{"formula": "Mo3NbS7Se", "sg": "Cm, no. 8", "case": "neutral Mo-site vacancy (next to 6 S), supercell of 24 atoms", "xc": "rVV10", "remark": "doubtful: the cell, or its vacuum, may be too small for this result", "DOS within ~0.4 eV of EF [states/eV per atom]": 0.203}
{"formula": "CrHfPt6", "sg": "P4/mmm, no. 123", "case": "neutral Pt-site vacancy (next to 2 Cr, 2 Hf and 8 Pt), pure-element reservoirs, 32-atom supercell", "xc": "PET-OMat-S (machine-learned potential)", "E_form [eV]": 1.89}
{"formula": "BaSrSbCl", "sg": "R3m", "xc": "rev-vdW-DF2", "remark": "doubtful", "effective mass of electrons [m_0]": 0.42}
{"formula": "SrLa3Rh8", "sg": "R3m", "xc": "DFT (PBEsol)", "DOS within ~0.4 eV of EF [states/eV per atom]": 0.823}
{"formula": "OSc2Sn2Ti2(100) surface", "sg": "I4/mmm, no. 139", "case": "10.3 Å thick film", "xc": "MACE-MPA-0 (machine-learned potential)", "specific surface energy [J/m^2]": 1.25}
{"formula": "B5PAs3Sb", "sg": "R3m", "case": "neutral B-on-As antisite (site 3 of 3), 40-atom cell", "xc": "DFT (r2SCAN)", "average outward breathing displacement of the defect's nearest neighbours [angstrom]": -0.232, "maximum host-atom displacement [angstrom]": 0.239}
{"formula": "GaAl5P6", "sg": "P31m", "case": "Si substituting for P (site 2 of 3), 1 in 18", "xc": "MACE-MPA-0 (machine-learned potential)", "substitutional energy [eV]": 1.98}
{"formula": "MgSc2Hf", "sg": "R-3m", "xc": "SevenNet-0 (machine-learned potential)", "bulk modulus B0 [GPa]": 54}
{"formula": "Ni9TiYZr", "sg": "R3m, no. 160", "xc": "SevenNet-l3i5 (machine-learned potential)", "bulk modulus B0 [GPa]": 173}
{"formula": "AuHf4Ir", "sg": "P4/mmm, no. 123", "xc": "SevenNet-0 (machine-learned potential)", "remark": "without LO-TO splitting", "highest optical phonon frequency at Γ [cm-1]": 133}
{"formula": "NiSb3Ti5", "sg": "P63/mcm, no. 193", "case": "Hf on the Ti site (8-fold site), substitution level 1/20", "xc": "HSEsol", "DOS within ~0.4 eV of EF [states/eV per atom]": 0.446}
{"formula": "Sr2ZnO2I2", "sg": "I4/mmm", "case": "sheet, 2 layers", "xc": "r2SCAN+D3(BJ)", "valence band maximum below the vacuum level [eV]": 5.43}